Relaxed structures from a DFT study of these cases:
- an O vacancy with added 2 H near the interface of amorphous Al2O3 on amorphous SiO2
- an O vacancy near the interface of amorphous Al2O3 on amorphous SiO2

They can include metastable forms and reference structures, such as a clean host or a free molecule. Learned potentials proposed many of the starting structures, and made any amorphous part.

A periodic cell (Al52H2O147Si35, charge -2), relaxed in r2SCAN:
236
Lattice="11 0 0 0 11 0 0 0 24.3453" pbc="T T T"
Al 2.316 8.764 0.016
Al 5.327 1.007 0.13
Al 2.483 2.928 0.122
Si 7.087 7.445 0.185
O 4.137 8.704 0.236
O 0.993 2.013 0.327
O 2.964 6.156 0.276
Si 8.856 5.195 0.421
O 4.071 2.195 0.488
Al 5.956 4.837 0.583
O 2.482 10.442 0.624
Al 0.935 0.292 0.778
Al 10.469 2.856 0.852
O 7.606 4.392 1.14
O 6.028 6.586 1.128
O 9.387 1.581 1.161
Al 9.798 7.808 1.212
O 8.032 8.38 1.164
O 1.835 8.094 1.589
O 5.163 0.235 1.742
O 9.479 6.095 1.653
O 2.576 3.666 1.755
Al 4.107 9.809 1.758
Al 2.33 6.405 1.887
O 5.373 4.157 2.07
Al 4.126 2.972 2.172
O 10.843 3.601 2.404
O 0.61 10.93 2.496
Al 8.468 1.347 2.577
O 10.472 8.606 2.557
O 5.573 8.653 2.622
Al 7.301 9.182 2.737
Al 5.337 6.872 2.843
O 7.468 10.909 2.792
O 1.116 5.604 2.858
Al 1.259 9.251 2.857
Al 7.078 4.199 3.018
Al 10.248 5.208 3.026
O 7.038 2.349 3.094
Al 1.466 3.764 3.168
O 3.608 6.557 3.168
O 3.05 9.906 3.164
Al 5.886 0.94 3.306
O 4.368 2.048 3.638
O 8.693 4.467 3.72
O 6.297 5.747 3.843
Al 0.285 0.941 3.925
O 1.59 2.094 3.898
O 8.189 8.334 3.939
O 9.571 1.459 3.954
Al 10.143 8.068 4.276
O 2.706 4.167 4.4
O 10.153 6.326 4.372
O 0.972 8.554 4.449
Al 3.768 10.373 4.701
O 5.468 10.858 4.671
Al 2.98 5.846 4.796
Al 3.091 2.428 4.995
Al 9.349 2.453 5.425
Al 9.121 5.258 5.443
O 0.217 10.975 5.418
O 10.78 3.457 5.461
O 3.496 8.849 5.545
O 2.921 0.63 5.596
Al 6.181 6.03 5.714
Al 7.865 8.279 5.722
O 4.382 5.767 5.777
O 9.737 8.652 5.915
O 7.932 6.45 5.957
O 6.051 7.846 6.014
Al 1.811 8.387 5.955
O 8.319 3.705 6.107
O 1.944 6.643 6.139
O 7.821 10.105 6.076
Al 6.368 0.075 6.297
Al 9.592 10.459 6.348
O 6.47 1.748 6.508
Al 1.522 0.228 6.605
O 9.418 1.272 6.706
O 3.496 3.051 6.666
Al 4.685 8.586 6.806
O 10.231 5.519 6.867
O 6.081 4.685 6.979
Al 10.923 3.926 7.142
Al 7.02 3.216 7.182
Al 4.343 4.618 7.282
O 1.652 9.578 7.294
O 5.398 10.095 7.342
O 1.127 1.598 7.612
O 1.51 4.305 7.73
Al 1.878 6.01 7.89
O 9.98 10.447 8.105
Al 2.498 2.876 8.23
Al 9.9 6.573 8.189
Al 10.369 1.286 8.329
O 3.595 5.967 8.272
O 3.923 8.53 8.38
O 10.07 3.092 8.501
O 8.759 7.907 8.568
O 0.552 6.888 8.674
O 7.173 3.252 8.968
O 4.15 3.732 8.994
O 8.728 5.464 9.012
Al 2.493 9.415 8.953
Al 8.835 9.588 9.132
Al 5.527 9.388 9.154
O 7.191 10.249 9.167
O 2.647 0.158 9.431
Al 7.666 6.786 9.467
Al 8.787 3.733 9.58
O 6.207 7.755 9.633
O 5.365 1.486 9.831
O 1.924 2.744 9.911
Al 5.655 3.367 10.034
Al 3.846 5.496 10.047
O 0.026 0.82 10.078
O 8.611 1.333 10.077
Al 6.933 0.696 10.202
Al 4.23 0.197 10.342
O 2.007 5.521 10.264
O 1.838 8.577 10.273
O 5.643 5.274 10.372
Al 1.02 7.093 10.527
Al 1.669 1.18 10.679
O 9.373 9.881 10.754
Si 9.677 0.428 10.953
O 10.381 7.23 11.118
Al 1.727 3.938 11.219
O 9.197 3.875 11.245
O 7.817 6.695 11.229
O 4.124 6.922 11.345
Al 5.939 6.926 11.297
O 6.235 2.953 11.644
O 6.79 0.127 11.826
O 3.123 0.684 11.775
O 3.427 3.991 11.818
O 1.021 2.17 12.149
Si 9.164 7.068 12.131
H 3.341 9.182 12.348
O 0.782 4.761 12.438
O 9.822 0.853 12.492
O 1.846 7.075 12.571
Si 3.376 7.745 12.564
Si 9.14 4.285 12.794
O 6.1 7.945 12.752
O 9.475 5.827 13.103
O 8.702 8.258 13.136
Si 10.803 1.933 13.211
Si 6.467 3.203 13.194
Si 6.423 0.296 13.357
Si 3.386 0.793 13.404
Si 3.66 3.837 13.418
O 7.674 4.2 13.465
Si 1.447 5.741 13.488
O 4.821 0.139 13.626
O 10.033 3.255 13.663
Si 7.218 8.497 13.774
O 6.778 1.775 13.936
O 3.245 2.329 13.892
O 5.196 3.998 13.851
H 3.887 7.397 13.899
O 2.745 4.978 14.149
O 7.101 10.074 14.175
O 2.362 10.93 14.329
O 0.197 1.29 14.636
O 0.556 6.307 14.693
O 7.088 7.727 15.216
Si 1.256 0.397 15.418
Si 10.936 6.432 16.15
O 0.558 10.125 16.109
O 9.748 5.371 16.446
O 10.321 7.907 16.429
O 1.896 1.264 16.619
Si 6.858 7.83 16.795
O 1.128 6.176 17.204
O 5.376 7.281 17.19
Si 10.745 9.261 17.193
O 7.087 9.4 17.272
O 8.13 1.204 17.526
O 1.699 3.645 17.648
O 7.769 6.729 17.565
Si 8.806 5.518 17.76
O 9.493 10.044 17.825
O 3.117 8.189 17.858
Si 1.897 2.09 17.982
O 8.138 4.028 17.976
Si 7.99 10.591 17.962
Si 1.851 5.152 18.198
O 3.417 5.593 18.216
Si 4.194 7.032 18.232
Si 8 2.508 18.545
O 0.648 8.906 18.484
O 3.331 1.875 18.718
O 9.733 6.066 18.988
Si 2.171 8.891 18.955
O 0.784 1.533 19.061
O 6.533 2.252 19.218
O 2.695 10.384 19.164
O 7.363 10.741 19.47
O 1.101 5.199 19.651
Si 3.374 0.682 19.815
O 9.085 2.391 19.771
O 4.685 7.203 19.788
Si 6.39 0.887 20.104
O 4.881 0.345 20.167
Si 10.671 5.703 20.262
O 2.31 8.037 20.322
Si 0.831 1.333 20.69
O 9.712 4.656 21.037
Si 3.667 7.497 21.031
O 2.412 1.124 21.068
Si 9.635 3.074 21.15
O 10.942 0.128 21.277
O 0.181 2.631 21.389
O 0.007 6.767 21.407
O 6.732 1.232 21.609
O 4.309 8.694 21.913
O 3.41 6.217 21.956
O 9.981 8.959 22.107
O 8.695 2.694 22.401
Si 0.04 7.835 22.61
Si 10.155 10.489 22.562
O 8.699 0.124 22.837
Si 7.76 1.437 22.825
O 1.549 8.346 22.9
O 2.543 4.019 23.165
Si 3.472 5.324 23.311
Si 5.023 9.171 23.256
O 5.135 10.739 23.332
O 6.423 8.357 23.414
O 5.026 4.87 23.521
O 7.99 6.265 23.85
O 10.962 10.505 23.95
O 6.863 1.728 24.128
O 10.491 7.377 24.058
O 9.956 4.215 24.21

A periodic cell (Al52H2O147Si35, charge -1, net moment 1 μB), relaxed in r2SCAN:
236
Lattice="11 0 0 0 11 0 0 0 24.3453" pbc="T T T"
Al 2.537 2.928 0.149
Al 2.395 8.671 0.06
Al 5.344 0.966 0.167
Si 7.155 7.403 0.205
O 2.995 6.163 0.285
O 4.213 8.649 0.274
O 1.077 1.981 0.38
Si 8.939 5.162 0.434
O 4.093 2.157 0.519
Al 6.038 4.809 0.582
O 2.553 10.36 0.684
Al 1.034 0.25 0.81
Al 10.553 2.832 0.874
O 7.69 4.349 1.147
O 9.43 1.589 1.151
O 6.123 6.543 1.181
Al 9.869 7.783 1.236
O 8.108 8.352 1.163
O 1.912 8.031 1.644
O 9.556 6.065 1.673
O 5.183 0.195 1.771
O 2.644 3.687 1.786
Al 4.167 9.743 1.81
Al 2.412 6.346 1.929
O 5.456 4.093 2.051
Al 4.183 2.949 2.189
O 10.932 3.577 2.427
O 0.708 10.889 2.528
Al 8.512 1.305 2.55
O 5.654 8.622 2.621
O 10.561 8.577 2.577
Al 7.374 9.15 2.716
O 7.517 10.871 2.768
Al 5.43 6.854 2.915
Al 1.349 9.204 2.896
Al 7.131 4.13 3.003
Al 10.321 5.173 3.04
O 1.204 5.58 2.959
O 7.098 2.296 3.13
Al 1.544 3.734 3.218
O 3.696 6.511 3.211
Al 5.923 0.895 3.297
O 3.141 9.794 3.251
O 4.435 2.03 3.658
O 8.747 4.417 3.72
Al 0.344 0.905 3.925
O 9.628 1.404 3.921
O 1.661 2.054 3.935
O 6.334 5.626 3.879
O 8.297 8.307 3.907
Al 10.205 8.04 4.284
O 2.812 4.128 4.441
O 10.159 6.299 4.372
O 1.029 8.509 4.492
O 5.525 10.815 4.654
Al 3.016 5.823 4.816
Al 3.874 10.198 4.814
Al 3.165 2.35 5.002
Al 9.373 2.409 5.366
O 10.825 3.385 5.4
Al 9.101 5.235 5.397
O 0.252 10.921 5.415
O 2.994 0.524 5.622
O 6.048 7.825 5.584
Al 7.857 8.248 5.648
Al 6.194 5.996 5.693
O 3.549 8.707 5.706
O 4.365 5.865 5.92
O 7.946 6.426 6.039
Al 1.856 8.305 5.998
O 9.782 8.563 5.959
O 7.884 10.061 6.036
O 8.33 3.655 6.08
O 1.909 6.553 6.168
Al 6.406 10.987 6.242
Al 9.633 10.396 6.351
Al 1.565 0.144 6.571
O 6.483 1.638 6.609
O 9.467 1.225 6.653
O 3.475 2.997 6.685
O 10.264 5.478 6.804
O 6.04 4.59 6.943
Al 4.872 8.257 6.904
Al 10.936 3.894 7.044
Al 7.02 3.153 7.127
O 5.473 9.926 7.204
Al 4.297 4.583 7.301
O 1.567 9.508 7.333
O 1.203 1.449 7.686
O 1.48 4.208 7.741
Al 1.781 5.926 7.884
Al 9.832 6.692 7.952
O 9.972 10.466 8.141
Al 10.42 1.261 8.268
Al 2.484 2.79 8.259
O 6.078 7.606 8.26
O 10.036 3.054 8.352
O 3.463 5.849 8.406
O 8.778 8.009 8.468
O 3.849 8.678 8.489
O 0.474 6.921 8.616
O 8.606 5.586 8.796
Al 5.537 9.408 8.948
O 7.213 3.275 8.956
O 4.182 3.578 8.965
Al 7.463 6.926 9.037
Al 2.333 9.342 8.968
Al 8.866 9.591 9.193
Al 8.856 3.925 9.332
O 7.19 10.09 9.382
O 4.97 0.077 9.616
O 1.859 2.661 9.949
Al 5.704 3.634 9.878
O 2.324 10.852 9.884
O 10.711 1.011 10.142
O 1.688 5.395 10.247
Al 3.591 5.376 10.202
Al 6.531 0.446 10.447
O 5.467 5.322 10.438
O 1.795 8.328 10.376
Al 0.71 6.885 10.48
H 5.513 8.544 10.521
O 8.121 1.126 10.799
Al 1.451 1.165 10.775
O 7.492 7.023 10.845
O 9.473 9.827 10.799
O 9.652 4.008 10.87
O 10.108 7.187 11
Al 3.902 10.702 10.96
Si 9.513 0.382 11.137
O 5.711 2.355 11.123
Al 1.419 3.867 11.261
O 3.849 6.912 11.264
Al 5.678 7.035 11.324
O 3.223 4.09 11.693
Si 2.811 8.102 11.735
Si 8.806 7.117 11.905
O 5.609 10.786 11.918
O 2.929 0.735 12.067
O 0.831 2.257 12.185
O 7.438 3.867 12.188
Si 9.007 4.243 12.328
O 1.577 7.131 12.406
Si 6.263 2.881 12.59
O 0.691 4.753 12.626
O 9.947 0.646 12.677
O 8.941 5.774 12.809
O 5.912 7.568 12.986
O 8.439 8.26 12.995
H 3.17 8.823 12.991
Si 10.623 1.996 13.281
Si 3.58 3.975 13.281
O 9.6 3.222 13.412
O 5.187 3.812 13.387
Si 5.931 0.146 13.47
O 6.695 1.589 13.476
Si 1.424 5.876 13.474
Si 3.098 1.005 13.679
Si 7.035 8.342 13.829
O 2.989 2.601 13.948
O 2.884 5.275 13.987
O 6.747 9.938 14.119
O 4.503 0.394 14.187
O 1.985 0.156 14.473
O 0.543 6.414 14.704
O 0.006 1.715 14.824
O 7.194 7.715 15.313
Si 0.922 0.641 15.593
Si 10.937 6.521 16.183
O 0.106 10.4 16.182
O 9.761 5.438 16.464
O 10.312 7.99 16.465
O 1.712 1.335 16.798
Si 6.9 7.837 16.888
O 1.14 6.273 17.224
O 5.407 7.296 17.208
Si 10.654 9.329 17.3
O 7.093 9.418 17.34
O 8.197 1.17 17.672
O 1.7 3.75 17.674
O 7.784 6.721 17.661
Si 8.846 5.521 17.809
O 3.228 8.338 17.917
O 8.221 4.009 18.016
Si 1.837 2.219 18.121
Si 7.967 10.572 18.136
Si 1.863 5.254 18.229
O 3.422 5.695 18.22
O 9.432 9.92 18.157
Si 4.231 7.111 18.273
O 0.744 8.988 18.424
Si 8.044 2.512 18.651
O 3.289 1.968 18.799
O 9.786 6.076 19.014
Si 2.227 8.984 19.002
O 0.741 1.736 19.235
O 6.554 2.285 19.278
O 2.647 10.493 19.299
O 7.268 10.746 19.594
O 1.147 5.269 19.694
O 4.732 7.227 19.825
Si 3.34 0.796 19.923
O 9.081 2.427 19.915
Si 6.359 0.953 20.207
O 4.841 0.457 20.271
Si 10.711 5.752 20.307
O 2.351 8.069 20.332
Si 0.819 1.421 20.844
O 9.766 4.713 21.099
Si 3.696 7.509 21.059
O 2.41 1.265 21.186
O 0.017 0.119 21.331
Si 9.602 3.147 21.29
O 0.03 6.855 21.408
O 0.101 2.625 21.637
O 6.715 1.303 21.704
O 3.429 6.218 21.969
O 4.343 8.688 21.956
O 9.976 8.999 22.196
O 8.579 2.859 22.499
Si 0.069 7.88 22.648
Si 10.192 10.534 22.62
O 8.771 0.261 22.84
Si 7.76 1.515 22.906
O 1.584 8.378 22.933
O 2.598 4.013 23.189
Si 3.518 5.325 23.325
Si 5.086 9.13 23.294
O 6.479 8.301 23.43
O 5.212 10.697 23.369
O 5.075 4.888 23.54
O 8.057 6.223 23.867
O 10.991 10.526 24.009
O 10.552 7.354 24.08
O 6.876 1.724 24.231
O 10.067 4.205 24.238

A periodic cell (Al52H2O147Si35, charge -2), relaxed in r2SCAN:
236
Lattice="11 0 0 0 11 0 0 0 24.3453" pbc="T T T"
Al 2.403 8.411 0.035
Al 5.348 0.98 0.147
Al 2.509 2.911 0.127
O 2.862 6.343 0.16
Si 7.145 7.41 0.222
O 1.053 1.949 0.337
O 4.216 8.671 0.31
Si 8.899 5.137 0.406
O 4.084 2.162 0.487
Al 5.988 4.804 0.579
O 2.435 10.269 0.588
Al 0.939 0.206 0.742
Al 10.521 2.797 0.836
O 9.427 1.531 1.141
O 7.648 4.341 1.126
O 6.083 6.539 1.146
Al 9.857 7.747 1.233
O 8.106 8.313 1.218
O 9.552 6.024 1.635
Al 3.896 9.934 1.645
O 5.147 0.176 1.739
O 2.639 3.705 1.745
O 1.882 7.994 1.682
Al 2.383 6.301 1.912
O 5.43 4.109 2.075
Al 4.17 2.939 2.183
O 10.913 3.534 2.387
O 0.633 10.858 2.479
Al 8.515 1.272 2.555
O 10.526 8.521 2.593
O 5.765 8.509 2.844
Al 7.405 9.103 2.806
O 7.505 10.842 2.775
O 1.177 5.531 2.925
Al 5.437 6.799 2.892
Al 1.267 9.18 2.877
Al 7.122 4.112 3.016
Al 10.316 5.138 2.999
O 7.092 2.274 3.089
O 3.696 6.434 3.147
Al 1.519 3.684 3.181
O 3.06 9.867 3.186
Al 5.935 0.865 3.273
O 4.421 1.983 3.637
O 8.76 4.373 3.702
Al 0.332 0.863 3.91
O 9.621 1.379 3.942
O 1.653 2.005 3.892
O 6.371 5.637 3.91
O 8.372 8.379 4.064
O 10.158 6.27 4.326
Al 10.194 8.002 4.333
O 2.785 4.073 4.404
O 0.969 8.553 4.514
Al 3.045 5.763 4.749
Al 3.851 10.31 4.691
O 5.55 10.825 4.693
Al 3.164 2.357 4.997
Al 9.401 2.389 5.391
O 10.86 3.355 5.421
Al 9.137 5.193 5.364
O 0.252 10.907 5.453
O 3 0.568 5.615
O 3.555 8.826 5.614
Al 6.218 5.948 5.747
O 4.403 5.714 5.824
Al 7.877 8.219 5.782
O 7.997 6.389 6.02
Al 1.876 8.337 5.97
O 8.376 3.658 6.095
O 1.978 6.579 6.067
O 6.096 7.753 6.061
O 7.965 10.041 6.107
O 9.825 8.345 6.187
Al 6.49 0.028 6.254
Al 9.684 10.43 6.431
Al 1.596 0.173 6.596
O 6.55 1.671 6.628
O 9.498 1.244 6.718
O 3.51 3.001 6.703
O 10.312 5.498 6.748
Al 4.749 8.524 6.869
Al 10.97 3.929 7.052
O 6.096 4.622 7.055
Al 7.091 3.177 7.169
Al 4.33 4.579 7.282
O 5.622 9.977 7.316
O 1.641 9.528 7.353
Al 9.827 6.933 7.627
O 1.245 1.474 7.721
O 1.524 4.255 7.747
Al 1.835 5.979 7.765
O 10.045 10.493 8.202
Al 10.476 1.307 8.321
Al 2.516 2.816 8.266
O 10.113 3.101 8.403
O 3.509 5.904 8.355
O 0.487 6.975 8.489
O 3.951 8.715 8.454
O 8.769 8.103 8.553
O 8.723 5.675 8.772
O 7.325 3.294 8.994
O 4.213 3.664 9.014
Al 2.413 9.341 8.988
Al 5.591 9.621 9.09
Al 8.875 9.699 9.248
Al 8.959 4.03 9.364
Al 7.719 6.97 9.388
O 7.251 10.323 9.444
O 5.122 0.49 9.547
O 6.192 7.858 9.593
Al 5.79 3.674 9.857
O 2.462 10.844 9.926
O 1.944 2.693 9.977
Al 3.688 5.382 10.143
O 10.835 1.002 10.187
O 1.774 5.455 10.298
Al 0.706 6.881 10.254
Al 6.683 0.747 10.446
O 1.896 8.265 10.413
O 5.563 5.308 10.465
H 4.505 9.373 10.611
Al 1.564 1.18 10.796
O 8.306 1.266 10.912
O 9.726 4.113 10.931
O 9.495 9.861 10.856
Al 4.112 10.939 10.861
O 7.78 6.746 11.149
Si 9.637 0.408 11.204
O 5.916 2.501 11.187
O 3.991 6.951 11.199
Al 5.852 7.007 11.205
O 10.343 7.243 11.201
Al 1.539 3.906 11.305
O 3.321 4.12 11.756
Si 2.859 7.97 11.756
O 5.78 10.98 11.878
O 3.085 0.773 12.065
Si 9.067 7.058 12.139
O 0.971 2.272 12.218
O 7.583 4.041 12.405
Si 9.181 4.279 12.44
H 3.307 9.178 12.44
O 10.14 0.599 12.735
Si 6.413 3.017 12.677
O 0.851 4.786 12.684
O 1.899 7.213 12.797
O 5.999 7.85 12.765
O 9.303 5.755 13.069
O 8.604 8.227 13.157
Si 10.785 1.968 13.318
Si 3.683 3.963 13.34
Si 6.095 0.248 13.444
O 9.742 3.164 13.443
O 5.289 3.89 13.458
O 6.814 1.705 13.55
Si 1.568 5.846 13.619
Si 3.251 0.981 13.682
Si 7.107 8.442 13.767
O 3.138 2.564 13.991
O 6.959 10.052 14.052
O 4.657 0.367 14.181
O 2.991 5.194 14.15
O 2.133 0.11 14.455
O 0.617 6.327 14.812
O 0.177 1.703 14.859
O 7.022 7.761 15.242
Si 1.082 0.595 15.587
Si 10.936 6.5 16.235
O 0.242 10.364 16.167
O 10.318 7.986 16.448
O 9.747 5.427 16.488
O 1.885 1.287 16.785
Si 6.827 7.853 16.833
O 5.356 7.276 17.2
O 1.093 6.277 17.33
Si 10.662 9.335 17.265
O 7.037 9.429 17.299
O 8.124 1.196 17.599
O 1.703 3.726 17.648
O 7.759 6.753 17.577
Si 8.793 5.537 17.799
O 3.149 8.283 17.873
O 8.136 4.035 17.991
O 9.403 9.972 18.027
Si 1.879 2.197 18.098
Si 7.927 10.594 18.064
Si 1.83 5.211 18.268
O 3.389 5.665 18.276
Si 4.183 7.093 18.267
O 0.682 8.998 18.458
Si 7.983 2.524 18.6
O 3.3 1.997 18.853
O 9.71 6.082 19.028
Si 2.191 8.978 18.969
O 0.743 1.671 19.149
O 6.498 2.28 19.234
O 2.668 10.485 19.184
O 7.266 10.761 19.544
O 1.067 5.168 19.705
O 9.046 2.421 19.839
O 4.706 7.271 19.803
Si 3.327 0.758 19.904
O 4.827 0.4 20.246
Si 6.33 0.945 20.167
Si 10.645 5.71 20.308
O 2.334 8.106 20.322
Si 0.777 1.377 20.765
Si 3.672 7.525 21.047
O 9.672 4.683 21.083
O 10.883 0.131 21.23
O 2.352 1.156 21.154
Si 9.589 3.105 21.228
O 0.018 6.787 21.411
O 0.119 2.642 21.509
O 6.666 1.339 21.657
O 3.381 6.189 21.884
O 4.337 8.644 21.994
O 9.969 8.95 22.092
O 8.635 2.737 22.462
Si 10.109 10.489 22.528
Si 0.055 7.859 22.616
O 8.643 0.125 22.75
Si 7.733 1.45 22.856
O 1.568 8.356 22.883
O 2.505 4.058 23.211
Si 3.434 5.364 23.284
Si 5.079 9.143 23.32
O 5.155 10.716 23.343
O 6.493 8.349 23.456
O 4.97 4.922 23.57
O 8.045 6.236 23.854
O 10.905 10.539 23.904
O 10.542 7.379 24.063
O 6.885 1.701 24.192
O 10.013 4.165 24.199

A periodic cell (Al52H2O147Si35, charge -1, net moment 1 μB), relaxed in r2SCAN:
236
Lattice="11 0 0 0 11 0 0 0 24.3453" pbc="T T T"
Al 2.391 8.44 0.046
Al 5.349 0.999 0.138
Al 2.498 2.918 0.133
O 2.883 6.348 0.202
Si 7.131 7.43 0.254
O 4.198 8.708 0.339
O 1.042 1.961 0.353
Si 8.891 5.161 0.416
O 4.073 2.165 0.497
Al 5.99 4.832 0.591
O 2.407 10.313 0.585
Al 0.896 0.221 0.763
Al 10.51 2.812 0.846
O 7.641 4.354 1.13
O 9.433 1.536 1.166
O 6.069 6.556 1.179
O 8.098 8.328 1.244
Al 9.851 7.769 1.256
O 9.53 6.047 1.65
Al 3.855 10.001 1.623
O 5.147 0.193 1.735
O 2.635 3.713 1.746
O 1.884 8.025 1.694
Al 2.388 6.339 1.942
O 5.426 4.117 2.072
Al 4.163 2.958 2.178
O 10.904 3.539 2.399
O 0.627 10.867 2.503
Al 8.514 1.278 2.575
O 10.536 8.53 2.618
Al 7.412 9.103 2.845
O 7.504 10.845 2.784
O 1.159 5.545 2.887
Al 5.427 6.796 2.932
O 5.789 8.489 2.912
Al 1.272 9.194 2.903
Al 7.125 4.119 3.01
Al 10.306 5.149 2.992
O 7.084 2.282 3.084
Al 1.514 3.708 3.175
O 3.681 6.454 3.202
O 3.07 9.887 3.179
Al 5.93 0.873 3.27
O 4.42 1.999 3.619
O 8.752 4.395 3.687
Al 0.332 0.889 3.925
O 1.666 2.015 3.856
O 6.357 5.617 3.922
O 9.61 1.374 3.964
O 8.392 8.352 4.067
O 10.189 6.25 4.341
O 2.764 4.101 4.399
Al 10.222 7.981 4.354
O 1.017 8.513 4.524
Al 3.87 10.289 4.691
O 5.556 10.828 4.674
Al 3.05 5.767 4.831
Al 3.15 2.354 4.973
Al 9.422 2.352 5.441
O 10.896 3.288 5.435
Al 9.148 5.173 5.369
O 0.267 10.893 5.435
O 2.995 0.546 5.576
O 3.593 8.79 5.584
Al 6.24 5.942 5.767
Al 7.923 8.202 5.797
O 4.426 5.721 5.861
O 8.016 6.374 6.007
Al 1.911 8.319 5.998
O 8.388 3.634 6.069
O 6.135 7.745 6.083
O 7.992 10.033 6.076
Al 6.526 0.023 6.227
O 2.022 6.577 6.18
O 9.855 8.364 6.162
Al 9.716 10.386 6.44
O 6.597 1.676 6.532
Al 1.612 0.147 6.586
O 3.516 2.984 6.629
O 9.512 1.198 6.743
O 10.312 5.445 6.738
Al 4.782 8.532 6.857
O 6.124 4.599 7.02
Al 0.026 3.902 7.055
Al 7.11 3.159 7.164
Al 4.363 4.532 7.305
O 1.714 9.524 7.322
O 5.64 9.996 7.276
O 1.274 1.466 7.683
O 1.582 4.225 7.731
Al 9.864 6.834 7.703
Al 1.873 5.939 7.94
O 10.117 10.45 8.19
Al 10.527 1.279 8.331
Al 2.587 2.785 8.255
O 10.134 3.076 8.385
O 3.581 5.833 8.43
O 4.015 8.692 8.434
O 0.467 6.892 8.516
O 8.788 8.073 8.514
O 8.717 5.643 8.765
O 4.305 3.471 8.876
O 7.331 3.275 8.976
Al 2.481 9.358 9.018
Al 5.652 9.623 9.057
Al 8.94 9.664 9.235
Al 8.97 3.993 9.357
Al 7.764 6.962 9.411
O 7.324 10.325 9.365
O 5.185 0.454 9.54
O 6.237 7.853 9.58
Al 5.768 3.648 9.841
O 2.549 10.959 9.799
O 1.952 2.718 9.942
O 10.882 0.974 10.167
O 1.839 8.378 10.229
O 1.797 5.505 10.256
Al 3.677 5.538 10.28
Al 0.813 7.041 10.336
Al 6.734 0.713 10.437
O 5.54 5.304 10.423
Al 1.625 1.19 10.77
O 9.511 9.842 10.85
Al 4.133 10.867 10.835
O 8.356 1.256 10.875
O 9.737 4.08 10.912
Si 9.679 0.387 11.188
O 5.923 2.487 11.174
Al 1.529 3.929 11.245
O 7.791 6.718 11.161
Al 5.908 7.022 11.21
O 10.32 7.205 11.158
O 4.072 6.983 11.378
O 3.314 4.158 11.72
O 5.847 10.935 11.857
O 3.104 0.756 12.027
Si 9.096 7.035 12.146
O 0.996 2.269 12.183
H 3.243 9.285 12.235
O 7.592 4.034 12.372
Si 9.196 4.253 12.424
O 0.798 4.758 12.628
Si 3.296 7.85 12.56
O 10.183 0.578 12.714
Si 6.411 3.027 12.657
O 1.819 7.155 12.701
O 6.097 7.933 12.726
O 9.311 5.725 13.067
O 8.672 8.21 13.177
Si 10.818 1.957 13.288
Si 3.673 3.959 13.308
Si 6.135 0.242 13.424
O 9.742 3.125 13.417
O 5.283 3.925 13.411
O 6.803 1.722 13.538
Si 3.279 0.951 13.647
Si 1.496 5.812 13.581
Si 7.181 8.48 13.773
O 3.177 2.538 13.941
H 3.917 7.683 13.88
O 4.682 0.324 14.136
O 2.922 5.154 14.117
O 7.045 10.09 14.057
O 2.171 0.103 14.458
O 0.218 1.702 14.831
O 0.566 6.29 14.791
O 7.032 7.793 15.243
Si 1.107 0.595 15.576
Si 10.917 6.499 16.224
O 0.267 10.361 16.156
O 10.315 7.992 16.439
O 9.727 5.435 16.504
O 1.875 1.292 16.797
Si 6.822 7.881 16.833
O 5.349 7.309 17.205
O 1.089 6.28 17.307
Si 10.664 9.343 17.251
O 7.03 9.456 17.305
O 8.114 1.222 17.608
O 7.746 6.78 17.587
O 1.699 3.733 17.668
Si 8.775 5.562 17.811
O 3.144 8.31 17.898
O 8.119 4.061 18.021
O 9.407 10 18.003
Si 1.875 2.202 18.107
Si 7.928 10.616 18.061
Si 1.825 5.228 18.259
O 3.383 5.688 18.276
Si 4.178 7.115 18.27
O 0.666 8.999 18.462
Si 7.97 2.544 18.61
O 3.297 1.998 18.861
O 9.695 6.11 19.04
Si 2.169 8.988 18.987
O 0.743 1.686 19.176
O 2.631 10.495 19.236
O 6.489 2.295 19.255
O 7.276 10.779 19.551
O 1.065 5.207 19.703
O 4.694 7.28 19.817
Si 3.322 0.769 19.92
O 9.036 2.431 19.852
Si 6.324 0.95 20.169
O 4.822 0.396 20.252
Si 10.641 5.734 20.305
O 2.316 8.111 20.343
Si 0.783 1.39 20.788
O 9.683 4.698 21.089
Si 3.658 7.531 21.052
O 2.362 1.193 21.181
Si 9.58 3.123 21.23
O 10.919 0.127 21.276
O 0.004 6.8 21.43
O 0.097 2.635 21.544
O 6.645 1.338 21.67
O 3.376 6.206 21.916
O 4.315 8.643 22.024
O 9.941 8.961 22.122
O 8.607 2.782 22.466
Si 10.102 10.501 22.548
Si 0.031 7.868 22.631
O 8.65 0.17 22.762
Si 7.723 1.482 22.85
O 1.543 8.365 22.912
O 2.497 4.075 23.234
Si 3.43 5.377 23.306
Si 5.06 9.157 23.334
O 5.135 10.729 23.355
O 6.472 8.37 23.499
O 4.965 4.924 23.594
O 8.012 6.25 23.877
O 10.863 10.523 23.952
O 10.519 7.386 24.083
O 6.879 1.728 24.197
O 10.004 4.185 24.22
